With r²SCAN-D4/SMD//B3LYP-D4, we obtain for the Si-N cleavage reaction in the SiN_x wet etch by aqueous H3PO4 (model cluster Si(OH)3-N(SiH3)2) (explicit solvation by 3 further H2O, 1 mol dm⁻³ etchant, by an associative mechanism) (remark: this method missed its lab check; the change with temperature is unreliable; ωB97M-V's Si-N barriers are far below those from measured etch rates) a per-bond log10 TST rate (rate in s⁻¹) for 1 M etchant at T = 80 °C of 0.8 and a per-bond log10 TST rate (rate in s⁻¹) for 1 M etchant at T = 160 °C of 0.8.